{"formula": "C16H4Cl4N4", "sg": "P-1", "case": "+0.5% biaxial strain in the (010) plane", "xc": "HSE06+D3(BJ)", "average electron effective mass [mₑ]": 4.41}
{"formula": "Lu₂CoCuO₆", "sg": "R-3", "xc": "r²SCAN", "remark": "doubtful", "average electron effective mass [mₑ]": 7.60}
{"formula": "CsAgF6", "sg": "R-3", "xc": "LMBJ", "remark": "doubtful", "average electron effective mass [mₑ]": 7.73}
{"formula": "C₄H₄Cl₂HgN₂O", "sg": "P2₁/c", "case": "external pressure of 1.5 GPa", "xc": "SCAN+rVV10", "average electron effective mass [mₑ]": 1.78}
{"formula": "EuFCl", "sg": "P4/nmm", "case": "+2% axial strain in the [001] direction", "xc": "PBEsol+SOC", "remark": "doubtful: the gap is so narrow that the bands may be inverted", "average electron effective mass [mₑ]": 1.10}
{"formula": "Cu2ZnGeS4", "sg": "Ama2", "xc": "GGA-PBEsol", "average electron effective mass [mₑ]": 0.11}
{"formula": "Pb₃Ti₂SnO₉", "sg": "Cm", "case": "ε = -4.5% along [001], all other strain components zero", "xc": "AM05", "average electron effective mass [mₑ]": 1.25}
{"formula": "PbCd₄Te₅", "sg": "R3m", "xc": "GGA-PBEsol", "average electron effective mass [mₑ]": 0.14}
{"formula": "AgScF₄", "sg": "P4/mmm", "xc": "LDA", "average electron effective mass [mₑ]": 0.60}
{"formula": "C₄H₁₂Sb₁₀S₈", "sg": "P-1", "case": "external pressure of 2 GPa", "xc": "HSE06+D3", "average electron effective mass [mₑ]": 0.69}
{"formula": "Rb₂GeClBr₅", "sg": "I4mm", "case": "(001) in-plane biaxial strain of +1.6%", "xc": "HSE06", "average electron effective mass [mₑ]": 0.46}
{"formula": "ordered Sc₀.₁₂₅Al₀.₇₅Ga₀.₁₂₅N", "sg": "P3m1", "xc": "LDA", "average electron effective mass [mₑ]": 0.94}
{"formula": "BaCdAsF", "sg": "P4/nmm", "case": "+1.5% uniaxial strain along [001], other dimensions held", "xc": "GGA-PBEsol", "average electron effective mass [mₑ]": 0.25}
{"formula": "Ca₂TeSO₈", "sg": "P-4m2", "xc": "HSE06", "average electron effective mass [mₑ]": 1.30}
{"formula": "Nb₃TeBr₇", "sg": "P3m1", "case": "at the lattice parameters of Nb₃TeI₇", "xc": "r2SCAN+D3(BJ)", "average electron effective mass [mₑ]": 2.36}
{"formula": "COSe", "sg": "R3m", "case": "on the lattice of COS", "xc": "r2SCAN+D3(BJ)", "remark": "doubtful", "average electron effective mass [mₑ]": 1.38}